Calculated properties

Crystal & System & Theory & Shortest bond from adsorbate F to surface Re [Å] \\
\hline
atomic F adsorbed on clean Re(0001) & coverage 0.95 per nm² & rev-vdW-DF2 & 2.23 \\